DFT results

According to Meep, on r2SCAN, HfTaAs2 (space group P-6m2) has a dense L/S contrast of the mask of 94.5 % and a mask-induced best-focus difference between two pitches of 5.3 nm.